With DFT-r2SCAN, we obtain for Au4W (I4/m) a theoretical density of 18.99 g/cm3, a nearest-neighbor distance averaged over all atoms of 2.829 Å, a lattice parameter a of 6.383 Å, a c-axis length of 4.171 Å and a mean distance d_avg of the 12 nearest atoms from the Au site of 2.891 Å. Calculations on La3Y5Sb8 (R-3m) with DFT-r2SCAN yield a theoretical density of 5.967 g/cm3, a nearest-neighbor distance averaged over all atoms of 3.145 Å, a lattice parameter a of 8.976 Å, a c-axis length of 21.96 Å and a mean distance d_avg of the 6 nearest atoms from the La site of 3.229 Å.